1. Cd1 In2 Zr1 in P4/mmm, #123: LAK (remark: doubtful: it includes the strain energy of another functional's geometry) heat of formation -0.24 eV per atom
2. As1 At2 Cd4 P1 in I4̄, #82: HSE06 calculated bandgap 1.21 eV
3. Ge3P2As in C2/m: GGA-PBEsol density 4.834 g/cc, mean nearest-neighbour (NN) spacing 2.386 Å, lattice parameter a 14.87 Å, b-axis lattice constant 3.755 Å, c-axis length 9.285 Å, conventional-cell β 109.8 degrees
4. F6 Fe1 Rb1 in R3̄m, #166: vdW-DF2 (remark: without LO-TO splitting) highest Γ-point phonon frequency 620 1/cm
5. Ta5W in P-3m1, at 4 GPa: rSCAN mean density of states in a window of roughly ±0.2 eV centred on EF 1.082 states/eV per atom
6. Ag2 Al1 As1 S4 in P1, #1, +1.6% equibiaxial strain in (001): GGA-PBEsol lowest zone-centre optic mode frequency (negative when imaginary) 36.70 1/cm
7. O4 Si1 Sn1 in Cmmm, #65, biaxially strained by -4.5% in the (001) plane, cell otherwise fixed: DD-r2SCANH calculated bandgap 6.94 eV
8. Sr2Li2AsPO8 in Amm2: MACE-MPA-0 (machine-learned potential) (remark: without LO-TO splitting) highest Γ-point phonon frequency 1002 1/cm
9. Ga1 Mg2 Zr1 in I4/mmm, #139: HSE06 lowest zone-centre optic mode frequency (negative when imaginary) 111.4 1/cm
10. Al1 Mg1 Ni2 in P4/mmm, #123: r²SCAN average volume per atom 12.5 Å³ per atom
11. Br1 Cl1 Lu1 Sc1 Te2 in Pmm2, #25, +3% equibiaxial strain in (001): HSE06+D3 lattice parameter a 4.130 Å, b-axis lattice constant 6.081 Å, c-axis length 7.990 Å, density 4.886 g/cc, mean nearest-neighbour (NN) spacing 2.770 Å, shortest Lu–X distance (X in the first shell) 2.770 Å
12. Al2 Ga1 N4 Y1 in Pmm2, #25: r²SCAN lattice parameter a 3.266 Å, b-axis lattice constant 6.659 Å, c-axis length 4.529 Å, density 4.529 g/cc, mean nearest-neighbour (NN) spacing 1.960 Å
13. Cd1 Se1 Sn1 Te3 Tl2 in Cm, #8: PET-MAD-S 1.6 (machine-learned potential) K0 30 GPa
14. As2 Cs1 F8 Rb1 in C2, #5: GGA-PBEsol average volume per atom 20.1 Å³ per atom
15. In1 Sc1 Te2 in P6₃/mmc, #194: GGA-PBEsol elastic constant C33 75.67 GPa, elastic constant C44 30.03 GPa, ν (Hill average) 0.234, speed of sound (longitudinal, polycrystalline) 3.417 km/s, shear sound speed (polycrystalline) 2.013 km/s, θD^el 216.2 K
16. Bi1 S1 Se3 Tl2 Y1 in Pm, #6: LDA (remark: doubtful: it includes the strain energy of another functional's geometry) heat of formation -0.89 eV per atom